formula	space group	case	theory	remark	result
Sb10Te3	R-3m	-	r²SCAN	only rough, in a semimetal	Ep,mid/Ep,max of the three principal plasma energies 1
ScBC	P6_3/mmc	compare: mixture	RPBE against the same mixture relaxed again	-	RPBE formation energy with respect to the mixture of competing phases 48 meV/atom
Ca2PrZn	I4/mmm	(100)-oriented surface	r²SCAN+rVV10	-	specific surface energy 0.8 J/m^2
ZrOSe	P213	(110) surface	r²SCAN	-	ionization potential 6.4 eV
Gd2Ru2O7	Fd-3m	-	r²SCAN	-	shear modulus G 92 GPa; Young's modulus E 240 GPa
BaPd5Sn3	Cmcm	-	r²SCAN	-	shear modulus G 22 GPa; Young's modulus E 62 GPa
GdCuSb2	P4/nmm	-	r²SCAN	the magnetic order is undecided	magnetic moment 0.0 μB/atom
CuMn2(PO4)2	P-1	-	HSE	without scattering by spins	κph(300 K) along a from HSE06 Boltzmann transport calculations 8.13 W/mK; HSE06-BTE κl ∥ b at room temperature 6.97 W/mK; phonon thermal conductivity along c at room temperature from Boltzmann transport calculations with the HSE06 hybrid functional 5.76 W/mK; HSE06-BTE average κ_lat at room temperature with no isotope scattering 6.79 W/mK; κL along the highest-κL direction (BTE, HSE06, 300 K) 8.31 W/mK